Calculated properties

formula & space group & system & functional & total spin population on the Ga atoms [electrons] & total spin population on the In atoms [electrons] & total spin population on the Li atoms [electrons] & total spin population on the O atoms [electrons] & total spin population on the Zn atoms [electrons] \\
\hline
InGaZnO4 & P2/m & Li on Zn's site, Ga and Zn ordered in rows, charge +1, spin 1, about C1 symmetry & DD-PBE0 on HSE06 geometries & -0.04 & -0.01 & -0.01 & 2.04 & 0.01 \\